Calculated properties

| compound | case | functional | closest nonbonded contact between adsorbate H and surface C [Å] |
|---|---|---|---|
| acetylacetone (enol) adsorbed on graphite(0001) | adsorbed as the whole molecule, 0.77 per square nanometre | r2SCAN+rVV10 | 2.82 |